First-principles data

* Ca<sub>3</sub>SeS<sub>2</sub> [P-3m1], hole carriers: HSE06 with spin–orbit coupling Seebeck coefficient (1e+18 cm⁻³ doping, 600 K) 573 μV/K, Seebeck coefficient (1e+19 cm⁻³ doping, 600 K) 377 μV/K, Seebeck coefficient (1e+20 cm⁻³ doping, 600 K) 200 μV/K, Seebeck coefficient (1e+21 cm⁻³ doping, 600 K) 77 μV/K